Calculated properties

Compound	System	Theory	Remark	out-of-plane IR intensity per cell [km/mol]
α-cristobalite SiO2(101) with 4.9 single silanols per nm²	band of the Si-O stretch of OH bonded to Si (mixed with the bend of OH bonded to Si; motion of the slab's own bonds; 5 modes per cell) at the reacting site before the step Zn-O-H* + HfCl4 → Zn-O-HfCl3* + HCl (earlier: ZnMe2 binds at O-H and loses Me as CH4, then H2O replaces the grafted group's Me with OH, releasing CH4), 1.6 nm² cell	r2SCAN+rVV10	not checked against measurements	390